Calculated properties

At the r2SCAN on HSE06 geometries level, Cl on O's site next to a vacancy of O in α-Al2O3 [R-3c] (charge 0, spin 1/2, about C1 symmetry, nucleus: Al with 2 O at 1.85 to 1.93 Å and 1 Cl at 2.27 Å, with the most spin) shows a ²⁷Al CQ of 14.6 MHz and a local spin population from Voronoi analysis of 0.282 electrons.

At the DD-PBE0 on HSE06 geometries level, an O interstitial in w-AlN (charge -1, spin 1/2, about Cs symmetry, nucleus: Al with 5 N at 1.92 to 2.05 Å, 2.05 Å from the atom with the most spin) (remark: this charge is never the stable one) shows a ²⁷Al CQ of 2.22 MHz and a local spin population from Voronoi analysis of 0.018 electrons.